Formula  System  Theory  Remark  Result
amorphous In-Ga-Zn oxide (In:Ga:Zn = 5:1:3)  Zn atom (bonded to 4 O; 3.71 Å from the defect) at an O vacancy with one H 2.4 Å away (charge -1; as H on metal; the missing O was bonded to 2 In, 1 Ga and 1 Zn; the metals nearest to the vacant site are In at 1.5 Å, In at 1.8 Å, Zn at 2.6 Å, Ga at 2.9 Å and Zn at 3.7 Å)  DFT-r2SCAN  such values missed their lab check; a learned potential made the glass; it may ionize in a larger cell; metals trap two of the electrons, and in HSE06 such forms are almost never as stable as charge +1  nuclear quadrupole coupling constant C_Q of ⁶⁷Zn -12.7 MHz; asymmetry parameter η of the electric field gradient tensor 0.28
a-Ga-Zn-O (cation ratio Ga:Zn = 1:2)  Zn atom (bonded to 4 O; 3.58 Å from the defect) at an O vacancy (charge +2; the missing O was bonded to 1 Ga and 3 Zn; nearest metals Zn at 2.3 Å, Zn at 2.8 Å, Zn at 3.3 Å, Zn at 3.3 Å and Zn at 3.6 Å)  HSE06 on r²SCAN geometries  such values missed their lab check; a learned potential made the glass; includes a lasting rearrangement of the glass  nuclear quadrupole coupling constant C_Q of ⁶⁷Zn 37.4 MHz